Simulation summary

BaSrNb4O12 [P2/m] was studied in DFT (r2SCAN) (remark: doubtful), where its direction-averaged hole mass m$_{h}$ (harmonic mean) equals 1.798 m₀.

Within BLYP, SrCa2Cd [P4mm] is found to have a cell volume per atom of 38 Å³/atom.